beta-gallium oxide (C2/m), substitutional Al on the Ga site adjacent to substitutional Be on the Ga site, charge +1, spin 1, on the Ga site with 4 O at a mean 1.84 Å and the Ga site with 6 O at a mean 2.00 Å, about C1 symmetry, nucleus: O with 3 Ga at 1.87 to 1.98 Å, 4.65 Å from the atom with the most spin; PBEsol on HSE06 geometries; isotropic ¹⁷O hyperfine constant A_iso -15.8 MHz; axial component of the ¹⁷O hyperfine tensor, (A∥ − A_iso)/2 -19.1 MHz; quadrupolar coupling constant χ of oxygen-17 1.28 MHz; ∫(ρ↑ − ρ↓) dV over the atom's Voronoi cell 0.239 electrons
monoclinic hafnium oxide, substitutional S on the O site adjacent to the Hf vacancy, charge -1, spin 1/2, on the O site with 3 Hf at a mean 2.08 Å, about C1 symmetry, nucleus: O with 2 Hf at 1.96 to 1.98 Å, 2.37 Å from the atom with the most spin; DD-PBE0 on HSE06 geometries (remark: this charge is never the stable one); isotropic ¹⁷O hyperfine constant A_iso -75.6 MHz; axial component of the ¹⁷O hyperfine tensor, (A∥ − A_iso)/2 -30.0 MHz; quadrupolar coupling constant χ of oxygen-17 -1.93 MHz; ∫(ρ↑ − ρ↓) dV over the atom's Voronoi cell 0.184 electrons
monoclinic zirconia (P21/c), substitutional Ti on the Zr site adjacent to the O vacancy, charge -1, spin 1/2, on the O site with 3 Zr at a mean 2.09 Å, about C1 symmetry, nucleus: O with 3 Zr at 2.12 to 2.20 Å and 1 Ti at 2.40 Å, 2.4 Å from the atom with the most spin; PBEsol on HSE06 geometries; isotropic ¹⁷O hyperfine constant A_iso -3.61 MHz; axial component of the ¹⁷O hyperfine tensor, (A∥ − A_iso)/2 -0.76 MHz; quadrupolar coupling constant χ of oxygen-17 -1.00 MHz; ∫(ρ↑ − ρ↓) dV over the atom's Voronoi cell 0.009 electrons
alpha-Al2O3 (R-3c), Tc on Al's site, charge +2, spin 1, about C1 symmetry, nucleus: O with 3 Al at 1.88 to 2.04 Å and 1 Tc at 1.93 Å, 1.93 Å from the atom with the most spin; r²SCAN on HSE06 geometries (remark: in a test radical the isotropic part was over 25% off the all-electron value); isotropic ¹⁷O hyperfine constant A_iso -8.57 MHz; axial component of the ¹⁷O hyperfine tensor, (A∥ − A_iso)/2 5.11 MHz
rutile GeO2 (P42/mnm), Fe on Ge's site, charge 0, spin 1, about D2h symmetry, nucleus: O with 1 Fe at 1.88 Å and 2 Ge at 1.89 Å, 1.88 Å from the atom with the most spin, mean of 2 alike; r²SCAN on HSE06 geometries (remark: in a test radical the isotropic part was over 25% off the all-electron value); isotropic ¹⁷O hyperfine constant A_iso -1.70 MHz; axial component of the ¹⁷O hyperfine tensor, (A∥ − A_iso)/2 -3.58 MHz
α-quartz silica, substitutional Ge on the Si site adjacent to substitutional S on the O site, charge +1, spin 1/2, about C1 symmetry, nucleus: O with 2 Si at 1.58 to 1.63 Å, 3.0 Å from the atom with the most spin; DD-PBE0 on HSE06 geometries; isotropic ¹⁷O hyperfine constant A_iso -3.43 MHz; axial component of the ¹⁷O hyperfine tensor, (A∥ − A_iso)/2 -4.70 MHz; quadrupolar coupling constant χ of oxygen-17 -5.51 MHz; ∫(ρ↑ − ρ↓) dV over the atom's Voronoi cell 0.025 electrons
ordered Hf0.5Zr0.5O2 (Pc), substitutional Al on the Zr site adjacent to substitutional W on the Hf site, polar orthorhombic phase, Hf and Zr in alternate (001) planes, charge +2, spin 1/2, about C1 symmetry, nucleus: O with 1 Al at 1.99 Å, 1 Zr at 2.06 Å and 1 Hf at 2.16 Å, 2.35 Å from the atom with the most spin; r²SCAN on HSE06 geometries (remark: in a test radical the isotropic part was over 25% off the all-electron value); isotropic ¹⁷O hyperfine constant A_iso -47.8 MHz; axial component of the ¹⁷O hyperfine tensor, (A∥ − A_iso)/2 -35.4 MHz
magnesium oxide (Fm-3m), substitutional Ga on the Mg site, charge 0, spin 1/2, about Oh symmetry, nucleus: O with 6 Mg at 2.10 to 2.11 Å, 3.64 Å from the atom with the most spin, mean of 8 alike; DD-PBE0 on HSE06 geometries (remark: this charge is never the stable one); isotropic ¹⁷O hyperfine constant A_iso -4.05 MHz; axial component of the ¹⁷O hyperfine tensor, (A∥ − A_iso)/2 -0.23 MHz; quadrupolar coupling constant χ of oxygen-17 0.01 MHz; ∫(ρ↑ − ρ↓) dV over the atom's Voronoi cell 0.001 electrons